formula	space group	case	method	remark	result
the reaction HCOOH* → CHOH* + O* on Ir(111) precovered with 7.8 CO per nm²	-	1.03 nm² cell	harmonic transition-state theory on optB88-vdW//rev-vdW-DF2	the same calculation in rev-vdW-DF2 missed its lab check on clean surfaces' barriers; the barrier may be too high, as the path starts above the reactants' lowest state; the layer rearranges into a higher form than its reference, and a lower one may exist	base-10 logarithm of the forward reaction rate constant in s⁻¹ at 200 °C -3.6; base-10 logarithm of the forward reaction rate constant in s⁻¹ at 300 °C -0.9; base-10 logarithm of the forward reaction rate constant in s⁻¹ at 400 °C 1.1; log10 γ (reaction probability per gas-phase collision with the surface, no blocking by the layer, 300 °C) -13.5
the gas-phase protolysis Pt(CH3)2(NH2)Cp + NH3 → Pt(CH3)(NH2)2Cp + CH4	-	-	transition-state theory with Eckart tunneling on ωB97M-V//ωB97X-D3(BJ)	this method missed its lab check on rates	log10 of the bimolecular rate constant in cm³/(molecule·s) at 100 °C (high-pressure limit) -38.0; log10 of the bimolecular rate constant in cm³/(molecule·s) at 200 °C (high-pressure limit) -33.1; log10 of the bimolecular rate constant in cm³/(molecule·s) at 300 °C (high-pressure limit) -29.7; log10 of the bimolecular rate constant in cm³/(molecule·s) at 400 °C (high-pressure limit) -27.3
α-Al₂O₃	R3̄c	carbon-vacancy pair (CO–VO), charge -1, C1 symmetry, local vibrational mode: the 2nd highest of 2	HSE06 at r²SCAN's lattice	its lab check passed, but had no case like this; may lie within the host's longitudinal optical band	harmonic vibrational wavenumber 912 cm⁻¹
Si(111) covered by 1 ML F (one per top Si atom)	-	etch step (*Si)SiF3 + Cl(g) → *Si• + SiClF3(g) (Cl• breaking the last Si-Si back bond; once the site has reacted with 2 F2), 1.15 nm² cell	transition-state theory on rev-vdW-DF2//r²SCAN+rVV10	r2SCAN+rVV10 missed its lab check on barriers; an adsorbed atom starts beneath the surface; semilocal DFT tends to lower or remove radicals' barriers	log10 of the first-order rate constant in s⁻¹ for reaction of the adsorbed reactant at 25 °C 11.3; log10 of the first-order rate constant in s⁻¹ for reaction of the adsorbed reactant at 250 °C 11.6
cubic O₃Y₂	-	tin replacing yttrium (SnY), on the Y site with 6 O neighbours at a mean 2.28 Å, net spin 1 μB at charge 0 and 0 μB at charge -1	DD-r²SCAN	one charge is never the lowest (negative U); the host also self-traps holes; such barriers missed their lab check, and real ones can be far lower	classical barrier for hole capture at charge state -1 (configuration-coordinate diagram) 1.90 eV; Marcus barrier height for hole trapping at the defect with charge -1 1.40 eV
aqueous cleavage of the Ge-Ge bond of Ge(OGeH3)2(GeH3)-GeH3 (a cluster model of germanium under its native oxide) by water	-	3 further explicit waters, in pure water, associative path	r²SCAN-D4/SMD//B3LYP-D4	this method missed its lab check; in ωB97M-V/SMD it lies below a neighboring minimum, so is no barrier from that side	relative Gibbs free energy of TS1 (Ge-O bond forming and 2 H transfers, 25 °C, separated reactants set to zero) 81.1 kJ mol⁻¹; Gibbs free energy of TS3 (H transfer) relative to the separated reactants at 25 °C 101.4 kJ mol⁻¹
the gas-phase dissociation Ti(NHMe)(NMe2)3 → Ti(NHMe)(NMe2)2 + NMe2	-	-	ωB97M-V//ωB97X-D3(BJ)	not checked against measurements	bond strength (BDE, 0 K) 3.22 eV
product complex for the gas-phase ligand-exchange reaction Mo(CH₃)Cl₄ + Al(CH₃)₃ → Mo(CH₃)₂Cl₃ + Al(CH₃)₂Cl	-	doublet	ωB97X-D3(BJ)	-	scissile Mo–Cl bond distance 2.62 Å; Mayer bond order (MBO) of the Mo–Cl bond cleaved during the reaction 0.57; scissile Al–C bond distance 3.65 Å; Mayer bond order (MBO) of the Al–C bond cleaved during the reaction 0.00; r_Mo–C (bond formed during the reaction) 2.10 Å; MBO(Mo–C) for the bond formed during the reaction 1.12
bare Rh(111)	-	recoil ejection of Rh from the surface, kick along the outward normal to the Rh atom, which has 9 Rh-Rh bonds to the surface and is outermost, 0.75 nm² cell at 0 K, one trajectory after a recoil of 7.48 eV	r²SCAN molecular dynamics	-	normal kinetic energy of the Rh atom at 15 fs 6.81 eV; normal kinetic energy of the Rh atom at 30.61 fs 5.78 eV; normal kinetic energy of the Rh atom at 44.8 fs 4.75 eV; normal kinetic energy of the Rh atom at 64.11 fs 3.43 eV; normal kinetic energy of the Rh atom at 83.07 fs 2.45 eV; normal kinetic energy of the Rh atom at 110.9 fs 1.51 eV
BP (F-43m) with Se on 6.25% of the P sites (2.7×10²¹ cm⁻³)	-	periodic array of neutral dopants, at the undoped r2SCAN lattice, no spin-orbit coupling	LAK on r²SCAN geometries	not checked against measurements	shift of the valence band maximum on doping, referenced to the host atomic cores -0.141 eV; band-unfolding weight of the VBM state 99 %; Se-projected weight of the valence-band edge 2.9 %; change in CBM energy due to doping, with the host atom cores as reference -0.166 eV; Bloch character retained by the conduction band edge 97 %; selenium character of the conduction band edge 6.4 %
near-interfacial V_O (H added) in HfO₂/Si(001)	-	2.7 Å into the amorphous HfO2 from interface 1, the upper (001) face of Si against HfO2	HSE06	one site in one model; a nearby site is lower; a lower state of another sort isn't counted; a lower structure may be missing; not checked against measurements	H binding energy (positive if bound) relative to interstitial H 6.9 Å into amorphous HfO₂, Fermi level at mid-gap of Si 0.09 eV; E_b (>0 bound) vs. interstitial H at 6.9 Å in a-HfO₂, E_F = E_CBM(Si) 1.22 eV
ceria (CeO2)	Fm-3m	vacancy of O, net spin 1 μB at charge +1 and 2 μB at charge 0	DD-r²SCAN	-	mass-weighted structural difference ΔQ = (Σ m_i ΔR_i²)^½ between charge states +1 and 0 1.12 amu^½ Å; maximum displacement of any atom between the q = +1 and q = 0 geometries 0.10 Å
O₆Pb₂TiZr	R3m	manganese in an interstitial position (Mnᵢ)	r²SCAN with HSE06 band edges	a lower state may be missing; such peaks were too low in GaN	photoluminescence peak energy for radiative recombination of a valence-band hole with the defect in charge state +2 2.02 eV
α-quartz SiO₂(101̄0) with 7.6 vicinal silanols per nm²	-	etch step (*O)3SiF + Cl2(g) → (*O)2SiClF + *OCl (Cl2 breaking the Si-O back bond), 1.31 nm² cell	r²SCAN+rVV10	the reference surface relaxed to a lower form; charges from the smooth valence density	transition-state Bader charge q of the reacting silicon atom 3.21 e; transition-state Bader charge q of the reacting oxygen atom -1.23 e
aqueous oxidation of the Si-Si bond of SiH(OH)₂-SiH₃ (a silicon cluster model) by H₂O₂ with F⁻	-	3 further explicit waters, etchant at 1 mol/L, its parts already together, multistep oxidation	ωB97M-V/SMD//B3LYP-D4	this method missed its lab check	ΔE‡_elec(gas) contribution to ΔG‡ (25 °C) -77.8 kJ mol⁻¹; contribution of implicit solvation to the free energy of activation at 25 °C 87.4 kJ mol⁻¹; zero-point component ΔE_ZPE of the Gibbs activation energy at 25 °C 0.1 kJ mol⁻¹; finite-temperature enthalpy correction to the Gibbs free energy barrier (without ZPVE) at 25 °C -1.9 kJ mol⁻¹; entropic component of the activation free energy (−TΔS, 25 °C) 55.2 kJ mol⁻¹
amorphous indium gallium zinc oxide with an atomic ratio of In:Ga:Zn = 2:3:1	-	Ga atom (bonded to 4 O; 3.23 Å from the defect) at an O vacancy (charge +2; the missing O was bonded to 2 Ga and 1 Zn; nearest metals Ga at 2.0 Å, Zn at 2.1 Å, Zn at 2.7 Å, Ga at 3.2 Å and Ga at 3.2 Å)	HSE06 on r²SCAN geometries	such values missed their lab check; a learned potential made the glass; includes a lasting rearrangement of the glass	gallium-71 quadrupolar coupling C_Q 21.4 MHz
Si-rich a-SiN:H with 13 at.% H (Si₅₂N₅₆H₁₆ model)	-	reaction Si-H + HBr → Si-Br + H2 of one molecule with one Si-H bond, at one 1.48 Å bond picked as typical, with the attacked Si bonded to 1 H and 3 N, and the leaving H to 1 Si, before the molecule comes	r²SCAN+rVV10	the glass is a bond-switching model	atoms-in-molecules (AIM) charge on the Si undergoing attack 2.99 e; Bader charge of the leaving hydrogen -0.67 e
H-covered C(110) diamond	-	reaction CH3(g) + H* → CH4(g) (abstraction by a radical) at a surface C atom, 1.07 nm² cell	RPBE//r²SCAN+rVV10	not checked against measurements	pre-reaction adsorption energy, negative when bound 0.07 eV; reaction energy from separated reactants to separated products -0.65 eV; energy of the adsorbed products relative to the separated reactants, before desorption -0.58 eV; energy needed to release the adsorbed product into the gas phase -0.07 eV
isolated In adatom on a 1T-HfS₂ monolayer	-	unreacted with the surface	HSE06+D3(BJ)//r²SCAN+rVV10	the same calculation in r2SCAN+rVV10 missed its lab check; the program warned about an electronic state	−E_ads, relative to the free atom (positive for stable adsorption) 2.28 eV
Re	P6₃/mmc	iron at a substitutional site (FeRe)	r2SCAN	not checked against measurements	dissolution energy of Fe, referenced to bulk Fe 0.60 eV
a-InGaZnO₄ model prepared by cooling at 3 K/ps	-	O atom (bonded to 2 In and 1 Zn; 2.71 Å from the defect) at an O vacancy holding one H (charge -1; as H on metal; the missing O was bonded to 2 Ga and 2 Zn; nearest metals Ga at 1.6 Å, Zn at 1.7 Å, Zn at 2.0 Å, Ga at 2.5 Å and Zn at 3.4 Å)	r2SCAN	not checked against measurements; a learned potential made the glass; it may ionize in a larger cell; metals trap two of the electrons, and in HSE06 such forms are almost never as stable as charge +1; without the cell's charged background, about 0.2 eV higher per unit of positive charge; with the core hole its sign may differ	initial-state chemical shift of the O 1s binding energy from its mean in the defect-free film -0.74 eV; O 1s BE shift (initial state only, same atom, defective minus pristine) -0.31 eV
a-In-Sn-Zn-O (In:Sn:Zn = 1:1:1) containing an H_i defect	-	150-atom sample no. 6	HSE06 (relaxed in HSE06) + transition-state theory with r²SCAN prefactors	a learned potential made the glass; the activation energy is too high, to judge by measurements on In-Ga-Zn oxides	activation energy of the defect's diffusivity at charge +1, 100 to 400 °C 1.39 eV; log₁₀(D₀ / cm² s⁻¹) for charge state +1, 100–400 °C -1.1
AsO(C₂O₄)(OH)²⁻ (aq)	-	distorted seesaw, singlet, ligand bound by 2 carboxyl O; ligand, in any protonation state: oxalate	ωB97M-V/SMD//B3LYP-D4 with no outer waters	-	highest occupied orbital eigenvalue ε_H -8.961 eV; LUMO energy level (E_LUMO, potentially a diffuse state) 1.218 eV; continuum-model energy of solvation -836.3 kJ mol⁻¹; dipole moment μ about the centre of mass 9.92 D
amorphous ternary oxide containing indium and zinc in a mole ratio of 2 to 1	-	O atom (bonded to 4 In; 2.94 Å from the defect) at an O vacancy (charge 0; the missing O was bonded to 4 In; nearest metals In at 2.0 Å, In at 2.0 Å, In at 2.5 Å, In at 2.6 Å and In at 3.3 Å)	r2SCAN	such values missed their lab check; a learned potential made the glass; it may ionize in a larger cell; includes a lasting rearrangement of the glass	¹⁷O QCC (C_Q) 2.24 MHz; asymmetry η_Q of the quadrupole coupling tensor 0.58
gaseous SeI4	-	name: selenium tetraiodide	binary-encounter-Bethe (BEB) theory on G0W0 levels//ωB97X-D3(BJ)	not checked against measurements	total electron impact ionisation cross-section at 10 eV 1.34 Å²; total electron impact ionisation cross-section at 12 eV 4.67 Å²; total electron impact ionisation cross-section at 15 eV 10.0 Å²; total electron impact ionisation cross-section at 20 eV 16.8 Å²; total electron impact ionisation cross-section at 30 eV 24.3 Å²; total electron impact ionisation cross-section at 50 eV 27.9 Å²
Al₃Pt₂	P3̄m1	freestanding (101̄0) thin film (t = 1.9 nm), 16 atomic layers, both faces Al-terminated, 300 K, current along [0001]	PBEsol on rescaled r²SCAN geometries	not checked against measurements	ballistic conductance per width G/W at -0.2 eV relative to the Fermi level 7.69 G₀/nm; ballistic conductance per width G/W at -0.1 eV relative to the Fermi level 6.70 G₀/nm; ballistic conductance per width G/W at +0.1 eV relative to the Fermi level 5.81 G₀/nm; ballistic conductance per width G/W at +0.2 eV relative to the Fermi level 5.66 G₀/nm
clean (110) surface of AlSb	-	reaction Si2H6(g) → SiH3* + SiH3* (dissociative adsorption; SiH3 goes to the Sb atom and SiH3 to the Al atom) at two bonded surface atoms (bare Al and bare Sb), 1.61 nm² cell	r²SCAN+rVV10	not checked against measurements	pre-reaction adsorption energy, negative when bound -0.67 eV; energy of the product relative to the separated reactants -0.85 eV
Si₂Ti	Cmcm	Pd in solid solution, rich limits set by the pure elements or spontaneous vacancies, ignoring other compounds	optB86b-vdW on r²SCAN geometries	the same calculation in r2SCAN missed its lab check	equilibrium activation energy Q for diffusion via Ti vacancies in the Ti-rich limit, measured from its lowest-energy site 10.56 eV; equilibrium activation energy Q for diffusion via Si vacancies in the Ti-rich limit, measured from its lowest-energy site 1.27 eV; equilibrium activation energy Q for diffusion via Ti vacancies in the Si-rich limit, measured from its lowest-energy site 6.32 eV; equilibrium activation energy Q for diffusion via Si vacancies in the Si-rich limit, measured from its lowest-energy site 2.12 eV
a 6-atom Fe cluster on bare CoSi2(111), ending in a Si-Co-Si trilayer	-	lowest heaped or upright form	r²SCAN+rVV10	-	minimum Fe-Fe interatomic distance in the cluster 2.37 Å; min. distance to a surface silicon atom 2.33 Å; sum of the Bader charges of the cluster atoms 0.98 e; Hirshfeld-partitioned net spin moment on the supported cluster 16.2 μ_B; adhesion energy from a single-point free-cluster reference at the supported geometry (positive if bound) 15.91 eV
P on Ni's site in amorphous Ni50Zr50	-	mean over sites	PBEsol on r²SCAN geometries	not checked against measurements; a learned potential made the glass; only 2 sites gave a value; sites were chosen for an easy hop of the host's atom	vacancy binding energy, E_b, with a neighbouring Ni vacancy (positive if attractive) 0.18 eV; barrier to jump into a neighbouring Ni vacancy 1.12 eV
amorphous indium gallium zinc oxide with an atomic ratio of In:Ga:Zn = 3:2:1	-	O atom (bonded to 2 In and 1 Ga; to 3 In and 1 Ga without the defect; 3.31 Å from the defect) at an O vacancy with one H 2.8 Å away (charge -1; as H on metal; the missing O was bonded to 4 In; the metals nearest to the vacant site are In at 1.7 Å, In at 2.0 Å, In at 2.2 Å, In at 2.4 Å and Ga at 3.4 Å)	HSE06 on r²SCAN geometries	such values missed their lab check; a learned potential made the glass; it may ionize in a larger cell; metals trap two of the electrons, and in HSE06 such forms are almost never as stable as charge +1; the sign means little, as η is near 1	¹⁷O QCC (C_Q) 3.09 MHz
amorphous Al2O3 between TiN(001) electrodes with 5.2 more O per nm²	-	added N atom (bonded to 1 Ti at 1.77 Å and 2 Al at 1.83 to 1.92 Å; 1.9 Å into the amorphous Al2O3 from the electrode's outer plane) at N on O's site (1.9 Å into the amorphous Al2O3 from the electrode's outer plane) in a stack	r²SCAN ΔSCF	atoms' shifts narrowly missed their lab check; one small model of the interface; the stack has a lower, rebuilt form	N 1s core-electron binding energy (CEBE) from the Fermi level, with one-line calibration to experiment 395.21 eV; ΔBE of N 1s (reference: mean line inside the electrode, defect absent) -2.08 eV